formula & symmetry & system & functional & vacuum work function [eV] \\
\hline
Y8C3O & R-3m & (01-15) surface, ending in 2 Y over CO & r²SCAN+rVV10 & 3.18 \\
Zr$_6$ON$_2$ & Pnnm, orthorhombic & (112) surface plane, Zr termination above Zr and N & DFT (r2SCAN) & 3.37 \\
NaV3(PO4)3 & Ima2 & (101) surface, ending in V over O & DFT (r2SCAN) & 3.18 \\
Ta5NbC6 & C2/m & (10-1) surface, ending in Ta5NbC6 over Ta5NbC6 & DFT (r2SCAN) & 3.57 \\
Yb$_3$AuIn$_3$Ge$_2$ & P$\bar{6}$2m, hexagonal & (11$\bar{2}$0) surface plane, half a layer of In termination above In & DFT (r2SCAN) & 3.85 \\
monoclinic BaIrO3 & C2/m & (010) surface, ending in half a plane of O over BaIrO & DFT (r2SCAN) & 4.47 \\
Sm$_2$Co$_7$B$_3$ & P6/mmm, hexagonal & (10$\bar{1}$0) surface plane, Sm$_4$Co$_4$ termination above CoB$_3$ & DFT (r2SCAN) & 3.51 \\
Pr3TiSb5 & P63/mcm & (10-11) surface, ending in half a plane of TiSb2 over Pr & r²SCAN+rVV10 & 4.25 \\